First-principles data

- porous organosilicate glass (SiCOH) with a CH3:Si ratio of 2:3 (Si27C18O45H54 model), one CO molecule, at the minimum-energy site of one simulation cell, centre 3.28 Å from the closest atom of the guest-free glass, closest contact C···H = 3.03 Å: r²SCAN+rVV10 (remark: not checked against measurements; the glass is a bond-switching model) E_sol (vs. free gas, < 0 if bound) -0.23 eV, change in zero-point energy on dissolution 0.02 eV
- tantalum(IV) carbide (TaC) [Fm-3m, #225], Co substitutional on Ta (Co_{Ta}): RPBE on r²SCAN geometries (remark: not checked against measurements) Co impurity formation energy, referenced to bulk Co and bulk Ta 3.24 eV
- aluminium (Al) [Fm-3m, #225], B in an interstitial position (B_{i}), B in its ground-state site, adjacent to 6 Al, reference state: alpha-rhombohedral boron: r2SCAN meta-GGA (remark: this method missed its lab check on heats of solution) solution energy E_sol excluding zero-point energy 1.53 eV
- copper dialuminide (CuAl2) [I4/mcm, #140], Mn substitutional on Cu (Mn_{Cu}), chemical potentials bounded by the elemental phases or spontaneous vacancy formation, competing compounds not considered: RPBE on r²SCAN geometries (remark: not checked against measurements) heat of solution of bulk manganese at the Cu-rich limit 0.27 eV, heat of solution of bulk manganese at the Al-rich limit -0.18 eV
- titanium(III) nitride (TiN) [Fm-3m, #225], Cl in an interstitial position (Cl_{i}), Cl at its most stable position, relative to Cl2 gas: r²SCAN+rVV10 on rescaled r²SCAN geometries (remark: not checked against measurements; the small cell strains the interstitial, raising its energy) solution energy E_sol excluding zero-point energy 8.39 eV, ZPE-corrected solution energy (ZPE from r2SCAN) 8.44 eV
- Mo3Al [Pm-3n], interstitial Cl, most stable site, Cl next to 3 Mo and 2 Al, Cl taken from Cl2 gas: RPBE on rescaled r²SCAN geometries (remark: not checked against measurements) solution energy E_sol excluding zero-point energy 6.43 eV, ZPE-corrected solution energy (ZPE from r2SCAN) 6.48 eV
- amorphous SiO2 (OH/Si = 1/6, modeled as Si36O75H6), one CO2 molecule, guest in the most stable position of one cell, its centre 3.02 Å from the nearest atom of the empty glass, nearest guest–host pair O–O at 2.99 Å: r²SCAN on r²SCAN+rVV10 geometries (remark: not checked against measurements; the glass is a bond-switching model) E_sol (vs. free gas, < 0 if bound) -0.23 eV
- Ta4N5 [I4/m, #87], Al substitutional on N (Al_{N}), lowest-energy inequivalent site: PBEsol on r²SCAN geometries (remark: not checked against measurements) defect formation energy of dissolved Al, chemical potentials set by bulk Al and N2 2.85 eV
- hydrogenated amorphous silicon carbonitride (SiCN:H) with 21% H (modelled as Si46N32C26H28), one He atom, at one cell's lowest site, centred 2.52 Å from the nearest atom of the undisturbed glass, closest contact He to H 2.52 Å: r²SCAN+rVV10 (remark: not checked against measurements; the glass is a bond-switching model) E_sol (vs. free gas, < 0 if bound) -0.02 eV, change in zero-point energy on dissolution 0.02 eV
- amorphous Si4O5N2, one Kr atom, at one cell's lowest site, centred 2.86 Å from the nearest atom of the undisturbed glass, closest contact Kr to O 2.96 Å: r²SCAN on r²SCAN+rVV10 geometries (remark: not checked against measurements; a learned potential made the glass) E_sol (vs. free gas, < 0 if bound) 0.35 eV
- amorphous ZrO2, one Ar atom, at one cell's lowest site, centred 2.11 Å from the nearest atom of the undisturbed glass, closest contact Ar to O 2.64 Å: r²SCAN+rVV10 (remark: not checked against measurements; a learned potential made the glass; bonds of the glass change) E_sol (vs. free gas, < 0 if bound) 1.12 eV, change in zero-point energy on dissolution 0.03 eV
- titanium disilicide (TiSi2) [Fddd, #70], Pt substitutional on Si (Pt_{Si}), chemical potentials bounded by the elemental phases or spontaneous vacancy formation, competing compounds not considered: RPBE on r²SCAN geometries (remark: not checked against measurements) heat of solution of bulk platinum at the Ti-rich limit -0.17 eV, heat of solution of bulk platinum at the Si-rich limit 0.61 eV
- TiC [Fm-3m], interstitial W: PBEsol on r²SCAN geometries (remark: not checked against measurements; a lower, disordered structure isn't counted; it pushes an atom of Ti off its site) solution energy of W relative to bulk W 9.02 eV
- PSG with a 1:8 P:Si atomic ratio (modeled as Si32P4O74), one Xe atom, at the minimum-energy site of one simulation cell, centre 3 Å from the closest atom of the guest-free glass, closest contact Xe···O = 3.21 Å: r²SCAN+rVV10 (remark: not checked against measurements; the glass is a bond-switching model) E_sol (vs. free gas, < 0 if bound) -0.19 eV, change in zero-point energy on dissolution 0.01 eV
- an extra Ru atom in amorphous Si3N4, charge +3, Fermi level at mid-gap, mean over cells' lowest sites: DD-PBE0 on r²SCAN geometries (remark: not checked against measurements; a learned potential made the glass; the guest binds to a flaw of the glass in some cells) E_sol (ref. free Ru atom) -0.41 eV
- sp²-bonded amorphous BN, one He atom, at the minimum-energy site of one simulation cell, centre 3.08 Å from the closest atom of the guest-free glass, closest contact He···B = 3.08 Å: PBE0-D3(BJ) on r²SCAN+rVV10 geometries (remark: not checked against measurements; the glass is a bond-switching model) E_sol (vs. free gas, < 0 if bound) -0.06 eV
- molybdenum hemicarbide (Mo2C) [Pbcn, #60], Al in an interstitial position (Al_{i}): RPBE on r²SCAN geometries (remark: not checked against measurements) solution energy of Al relative to bulk Al 4.45 eV
- W [Pm-3n], interstitial Ru: RPBE on r²SCAN geometries (remark: not checked against measurements) solution energy of Ru relative to bulk Ru 6.45 eV
- an extra Mo atom in amorphous TiO2, charge +4, Fermi level at mid-gap, mean over cells' lowest sites: PBEsol on r²SCAN geometries (remark: not checked against measurements; a learned potential made the glass; charge or spin leaves the guest in some cells; an electronic state is unsure) solution energy referenced to bulk Mo -3.28 eV, E_sol (ref. free Mo atom) -10.39 eV
- interstitial Zn in amorphous Ti42C17N41, seeded in the largest open-volume sites and relaxed, site-averaged: r2SCAN meta-GGA (remark: not checked against measurements; a learned potential made the glass) solution energy referenced to bulk Zn 0.55 eV
- Ti2CN [I4_1/amd, #141], Ag substitutional on C (Ag_{C}), alloy with ordered site occupancies: r2SCAN meta-GGA (remark: not checked against measurements) heat of solution of silver (references: bulk Ag, diamond-phase carbon) 6.66 eV
- Ta4N3 [I4/mmm, #139], Cu in an interstitial position (Cu_{i}), alloy with ordered site occupancies: r2SCAN meta-GGA (remark: not checked against measurements) solution energy of Cu relative to bulk Cu 3.44 eV
- RuAl [Pm-3m], Ar trapped at a vacancy of Al, Ar next to 7 Al and 7 Ru, one Ru atom moved from its own site to a site of Al, including the vacancy's formation, Ar taken from Ar gas, removed Al referred to the pure element: r²SCAN+rVV10 on rescaled r²SCAN geometries (remark: not checked against measurements) solution energy E_sol excluding zero-point energy 9.60 eV, ZPE-corrected solution energy (ZPE from r2SCAN) 9.63 eV
- reduced-density amorphous SiO2, one HCl molecule, at the minimum-energy site of one simulation cell, centre 3.27 Å from the closest atom of the guest-free glass, closest contact H···O = 2.00 Å: PBE0-D3(BJ) on r²SCAN+rVV10 geometries (remark: not checked against measurements; the glass is a bond-switching model) E_sol (vs. free gas, < 0 if bound) -0.40 eV